Ge2PbSn [Cm, #8] by BEEF-vdW → density of electronic states g(E) within roughly 0.4 eV on either side of the Fermi level 0.143 states/eV per atom
Ga2AlNSb2 [P3m1] by TPSS → density of electronic states g(E) within roughly 0.4 eV on either side of the Fermi level 0.223 states/eV per atom
Cu3AsSe4 [Fmm2] by TM → density of electronic states g(E) within roughly 0.4 eV on either side of the Fermi level 0.364 states/eV per atom
OPZr3 [R-3, #148], R-3 site ordering, fraction of unlike pairs = 62% by r2SCAN → density of electronic states g(E) within roughly 0.4 eV on either side of the Fermi level 0.510 states/eV per atom, energy measured from that of the R-3 ordering with an unlike-pair fraction of 25% 44.34 meV per atom
Si3W5 [I4/mcm, #140], under 3 GPa pressure by r2SCAN+SOC → density of electronic states g(E) within roughly 0.4 eV on either side of the Fermi level 0.527 states/eV per atom
ordered Ta0.5Nb0.5Zn2Tl [P4/mmm, #123], -1% equibiaxial strain in (110) by PBEsol → density of electronic states g(E) within roughly 0.4 eV on either side of the Fermi level 0.309 states/eV per atom, strain energy 2.778 meV per atom, mean in-plane normal stress in the tension-positive convention -2.524 GPa
CaFe7O12 [Im-3, #204] by WC (remark: not the ground state) → density of electronic states g(E) within roughly 0.4 eV on either side of the Fermi level 0.813 states/eV per atom, spin polarization near EF -80.89 %, largest local spin magnetic moment μ_spin 2.381 μ_B
Se10SnTi4 [P-3m1, #164] by GFN1-xTB (tight binding) → density of electronic states g(E) within roughly 0.4 eV on either side of the Fermi level 1.589 states/eV per atom
AsCo2Ni9 [P4/mmm, #123], -1.6% equibiaxial strain in (001) by PBEsol → density of electronic states g(E) within roughly 0.4 eV on either side of the Fermi level 1.265 states/eV per atom, spin polarization near EF -57.66 %, largest local spin magnetic moment μ_spin 1.691 μ_B, strain energy 5.247 meV per atom, mean in-plane normal stress in the tension-positive convention -5.193 GPa
ordered TiMo0.5W0.5Ag3Al3 [Fmmm, #69], uniaxially strained by +2.4% along [010] by PBEsol → density of electronic states g(E) within roughly 0.4 eV on either side of the Fermi level 0.694 states/eV per atom, strain energy 3.417 meV per atom, stress along the uniaxial loading direction (positive for tension) 2.849 GPa
Nb3S4Se4Ti [P3m1, #156] by r2SCAN → density of electronic states g(E) within roughly 0.4 eV on either side of the Fermi level 0.371 states/eV per atom, spin polarization near EF -36.64 %, largest local spin magnetic moment μ_spin 0.525 μ_B
NiPtTa [C2/m, #12], +1% equibiaxial strain in (001) by r2SCAN → density of electronic states g(E) within roughly 0.4 eV on either side of the Fermi level 0.425 states/eV per atom, strain energy 4.095 meV per atom, mean in-plane normal stress in the tension-positive convention 4.442 GPa
NbSn2PtTe7Se [Pm], -1.5% uniaxial strain along [001] by MS1 → density of electronic states g(E) within roughly 0.4 eV on either side of the Fermi level 0.512 states/eV per atom
Ge4NiPt [P21212, #18] by PBEsol → density of electronic states g(E) within roughly 0.4 eV on either side of the Fermi level 0.374 states/eV per atom, modulus of rigidity (Hill average) 53.74 GPa, Young's modulus (Voigt–Reuss–Hill average) 141.2 GPa, Poisson's ratio from the Hill-averaged bulk and shear moduli 0.314, polycrystalline P-wave velocity 4.635 km s⁻¹, isotropic aggregate VS 2.415 km s⁻¹
Co2NiS4 [Fd-3m, #227], -3% equibiaxial strain in (001) by r2SCAN → density of electronic states g(E) within roughly 0.4 eV on either side of the Fermi level 0.506 states/eV per atom, mean in-plane normal stress in the tension-positive convention -7.770 GPa
C4MoSiTi2 [P3m1, #156], -3% (0001) biaxial strain, out-of-plane dimension fixed by PBEsol → density of electronic states g(E) within roughly 0.4 eV on either side of the Fermi level 0.356 states/eV per atom, strain energy 31.28 meV per atom, mean in-plane normal stress in the tension-positive convention -14.51 GPa